Simulation summary

Crystal, Space group, Functional, States at the Fermi level per eV per atom of its element (Ti 3d), States at the Fermi level per eV per atom of its element (Co 3d), States at the Fermi level per eV per atom of its element (Pt 5d)
Ti2CoPt, "P4/mmm, #123", DFT (r2SCAN), 0.86, 0.26, 0.15